Simulation summary

Task: estimate the DD-RSH-CAM result for Ta_i in monoclinic HfO2 (#14).
Answer: nearest-neighbour Ta–O distance, charge state +5 1.88 Å, nearest-neighbour Ta–O distance, charge state +4 1.94 Å, nearest-neighbour Ta–O distance, charge state +3 2.01 Å, nearest-neighbour Ta–O distance, charge state +2 2.08 Å, nearest-neighbour Ta–O distance, charge state +1 2.07 Å and nearest-neighbour Ta–O distance, charge state 0 2.06 Å

Task: estimate the harmonic transition-state theory on optB88-vdW//rev-vdW-DF2 result for the surface reaction H2O(ads) + O(ads) → 2 OH(ads) on Mo(110) (remark: the same calculation in rev-vdW-DF2 missed its lab check on barriers).
Answer: base-10 logarithm of the per-site reverse rate constant in s⁻¹ at 300 °C and unit coverages 8.6

Task: estimate the LDA on r2SCAN geometries result for 1/6[11-2](111) slip in Pb (#225) (next to a pre-existing ISF, as in twin formation) (remark: not checked against measurements).
Answer: unstable stacking energy measured from the perfect lattice, with relaxation only perpendicular to the slip plane 70.7 mJ/m² and γ at the end point of the slip curve, zero at the perfect crystal, atoms relaxed only perpendicular to the slip plane 45.5 mJ/m²

Q: What does ωB97M-V//ωB97X-D3(BJ) give for the gas-phase dissociation RuCp(SiH3)(CO)⁺ → Ru(SiH3)(CO) + Cp⁺ (remark: not checked against measurements)?
A: The E_diss at 0 K is 5.43 eV.